Computed values

## a-SiO2 functionalized with OH at 4.1 groups/nm², reacted F2 (split into F (on Si) and FHO (with OH from the slab, with no bond to the surface)), at a coverage of 0.69/nm²
r²SCAN on r²SCAN+rVV10 geometries results
remark: one small patch, and a learned potential made the glass; the surface is metastable, as it has a lower form; other products may be lower
shift of the vacuum level by the adsorbate (relative to the adsorbate-free surface): 0.56 eV